Simulation summary

[DFT (r2SCAN)] TiNiZn (P-62m, #189): real part of the relative permittivity at 633 nm = 0.69, imaginary permittivity ε″ at 633 nm = 29
[DFT (r2SCAN)] Ni₂RhZnC (P4/mmm, #123): real part of the relative permittivity at 633 nm = 0.47, imaginary permittivity ε″ at 633 nm = 17
[DFT (r2SCAN)] WCoPt₂ (I4/mmm, #139): real part of the relative permittivity at 633 nm = 9.3, imaginary permittivity ε″ at 633 nm = 31
[DFT (r2SCAN)] Ti₂MnCoRh₂Ga₂ (P-4m2, #115): real part of the relative permittivity at 633 nm = 13, imaginary permittivity ε″ at 633 nm = 20
[DFT (r2SCAN)] PtCu3 (I4/mmm): real part of the relative permittivity at 633 nm = -9.5, imaginary permittivity ε″ at 633 nm = 19
[DFT (r2SCAN)] Ho2Al (Pnma): real part of the relative permittivity at 633 nm = -0.08, imaginary permittivity ε″ at 633 nm = 18
[r2SCAN+rVV10] SrY₆Te₈ (Fm-3m, #225): real part of the relative permittivity at 633 nm = 3.3, imaginary permittivity ε″ at 633 nm = 1.5
[DFT (r2SCAN)] Pu₃CSb (Pm-3m, #221): real part of the relative permittivity at 633 nm = 7.0, imaginary permittivity ε″ at 633 nm = 17